Calculations on the (100) surface of NpPd2Ge2 [I4/mmm, No. 139] (4.1 Å film) with HISS yield a calculated E_gap of 0.00 eV.

Calculations on the neutral Pt self-interstitial in Hf2PtAl2 [P4/mbm, No. 127] (40-atom cell, from the pure elements) with PET-MAD-S 1.6 (machine-learned potential) yield a ΔEf of -1.41 eV.

Calculations on the (10-10) surface of La2Zn3Al6 [P-62m] (20.1 Å film) with r²SCAN yield a γ_surf of 1.35 J m⁻².

Calculations on ScPdAu4 [C2/m, No. 12] with PET-OMAD-S (machine-learned potential) yield a wavenumber of the lowest-lying optical phonon at the Brillouin zone centre (negative if imaginary) of 66.55 cm⁻¹.

Calculations on Sb substituting for Ta in Ta2VO6 [P42/mnm] (1 in 8) with r2SCAN0 (remark: not the ground state) yield a net magnetic moment of the simulation cell (spin only) of 10 μ_B and a highest spin moment of any atom of 2.400 μ_B.

With r2SCAN+rVV10, we obtain for a Cr substitutional on Mg in akimotoite (magnesium metasilicate) (1 in 8) (remark: doubtful: the run may have ended in a false, metastable or unconverged electronic or spin state) a ΔE_sub of 3.61 eV.

Calculations on Fe3CoPtNi5 [Pm, No. 6] with EAM (force field) yield a Voigt–Reuss–Hill shear modulus of 59.27 GPa, a Hill Young's modulus EH of 158.9 GPa, an ω_max(Γ) of the simulation cell of 306.5 cm⁻¹, an excess enthalpy over a mechanical mixture of P2/m Fe3Pt2Ni5 and P2/m Fe3Co2Ni5 of -4.053 meV atom⁻¹, a Voigt-Reuss-Hill Poisson ratio ν_VRH of 0.340 and an aggregate compressional wave velocity VP of 4.823 km/s.

Calculations on the neutral Sb vacancy (next to 10 Zr) in Zr10MnSb5 [C2, No. 5] (32-atom cell) with r2SCAN+rVV10 yield a mean density of states in a window of roughly ±0.4 eV centred on EF of 0.820 states/eV per atom, a spin polarization ratio near the Fermi energy of 5.02 %, a net magnetic moment of the simulation cell (spin only) of 5.28 μ_B and a highest spin moment of any atom of 3.644 μ_B.

With rev-vdW-DF2, we obtain for a Ca substitutional on Na in double perovskite Cs2NaYbCl6 (1 in 4) a ΔE_sub of 0.84 eV.

Calculations on a Sn substitutional on In (site 2 of 4) in ordered In0.8Al0.2P0.4As0.6 [P1, No. 1] (1 in 12) with WC yield a calculated occupied-unoccupied gap of 0.000 eV.

With GGA-PBEsol, we obtain for the (100) surface of LaIrRhSnP [P4/nmm, No. 129] (6.2 Å film) a mean density of states in a window of roughly ±0.2 eV centred on EF of 0.642 states/eV per atom.

Calculations on the (010) surface of CaLa2Ni4Ga2 [C2/m, No. 12] (4.1 Å film) with r²SCAN yield a mean density of states in a window of roughly ±0.2 eV centred on EF of 0.599 states/eV per atom.

With GGA-PBEsol, we obtain for In substituting for Sb in Pt7Sb [Fm-3m] (25% In) a mean density of states in a window of roughly ±0.4 eV centred on EF of 0.979 states/eV per atom.

Calculations on ordered CsTiTe0.5Se1.5 [P1, No. 1] with GGA-PBEsol yield a bulk modulus of 14 GPa.

With MACE-MPA-0 (machine-learned potential), we obtain for K2AuAgO4 [Amm2, No. 38] a wavenumber of the lowest-lying optical phonon at the Brillouin zone centre (negative if imaginary) of 82.26 cm⁻¹.

With GGA-PBEsol, we obtain for the (100) surface of FrLiMgTe2 [I-4m2, No. 119] (13.9 Å film) an ionisation energy of 4.65 eV.

With r²SCAN, we obtain for a Zr substitutional on Ca in CaFePN [P4/nmm, No. 129] (1 in 8) a ΔE_sub of 0.06 eV.

With vdW-DF-cx, we obtain for Ti3IrCo2 [P-3m1, No. 164] a mean density of states in a window of roughly ±0.4 eV centred on EF of 1.076 states/eV per atom, a spin polarization ratio near the Fermi energy of 4.83 % and a highest spin moment of any atom of 1.010 μ_B.

Calculations on a Mn substitutional on Fe (next to 4 Co, 4 Fe and 4 Ni) in Fe5CoPd2Ni2 [P4/mmm, No. 123] (10% Mn) with GGA-PBEsol yield a cell parameter a of 2.631 Å, a cell parameter along the c axis of 17.19 Å, a mean distance between the dopant and its 12 nearest neighbours of 2.516 Å and a volumetric strain based on volume per atom of 0.911 %.

Calculations on a neutral Co vacancy in W3CoB3 [Cmcm] (42-atom cell, from the pure elements) with HSE (remark: doubtful: it includes the strain energy of another functional's geometry) yield a ΔEf of 1.12 eV.

Calculations on the (001) surface of CdSe [P42/mnm] (8.6 Å film) with HSEsol yield a calculated E_gap of 2.32 eV. As measured, CdSe (phase not stated) has a band gap of 1.7 eV (n-type electrode).

Calculations on a S substitutional on O (site 1 of 3) in n = 2 Ruddlesden–Popper Sr3Ti2O7 (1 in 28) with HSE yield a ΔE_sub of 4.06 eV.

With SevenNet-0 (machine-learned potential), we obtain for a neutral Mo-on-Cr antisite defect in Mo2CrMn3 [R-3m, No. 166] (24-atom cell, from the pure elements) a ΔEf of 0.55 eV.

With GGA-PBEsol, we obtain for a Co substitutional on Cu in η-carbide-type Ti4Cu2O (1 in 8) a mean density of states in a window of roughly ±0.4 eV centred on EF of 0.929 states/eV per atom, a net magnetic moment of the simulation cell (spin only) of 0.000 μ_B and a highest spin moment of any atom of 0.000 μ_B.